formula; space group; system; theory; remark; result
CaPb2Te3; Immm; (010) surface, 12.8 Å film; HSE12; -; calculated band gap 2.06 eV
DyTiGe; -; (001) film, about 8 Å thick, with Sc for the outermost Dy; HLE17; doubtful; work function 3.27 eV
monoclinic W₃Mo; C2/m, no. 12; neutral W vacancy (site 3 of 3), 32-atom supercell, Mo-rich conditions; LDA; doubtful: it includes the strain energy of another functional's geometry; formation energy 3.62 eV
orthorhombic MoPt₆Ni₅; Immm, no. 71; (001) surface plane, 5.7 Å thick; PBEsol; -; "density of states within about 0.2 eV of the Fermi level 1.445 states/eV per atom; spin polarisation near the Fermi level -15.09 %; largest spin moment on one atom 0.335 μB"